Calculated properties

compound; symmetry; method; electronic density of states N(EF) with SO coupling [per eV per atom]
orthorhombic Zn6AgPt5; Cmmm, #65; DFT-r2SCAN; 0.22